DFT results

Compound, Symmetry, Case, Theory, Result
ordered InAs0.25P0.75, P-43m, "Pd_i center, alloy with ordered site occupancies", r2SCAN+rVV10, "Q_Bader(Pd), q = +1 -0.17 e; Q_Bader(Pd), q = 0 -0.25 e"
cubic scandium sesquioxide, Ia-3, Pd_i center, r2SCAN, "Q_Bader(Pd), q = +4 1.26 e; Q_Bader(Pd), q = +3 1.01 e; Q_Bader(Pd), q = +2 0.78 e; Q_Bader(Pd), q = +1 0.50 e; Q_Bader(Pd), q = 0 0.07 e"
ferroelectric LiNbO3, R3c, Pd on Nb's site, r2SCAN, "Q_Bader(Pd), q = -5 0.76 e"
InAl3P4, P-43m, "Pd on In's site, an ordered alloy", r2SCAN, "Q_Bader(Pd), q = +2 0.03 e; Q_Bader(Pd), q = -2 -0.11 e"